DFT results

We ran r²SCAN on Co at the (11-22)[1-100] symmetric tilt grain boundary of hcp Ru (one solute per 0.95 nm² of boundary area) (remark: not checked against measurements; the host has moments that may be an artifact) and found that its free-surface segregation energy, ΔE_seg^FS, relative to substitutional solute in bulk Ru, for the lowest-energy site on either fracture surface (negative = segregation favored) is -0.69 eV.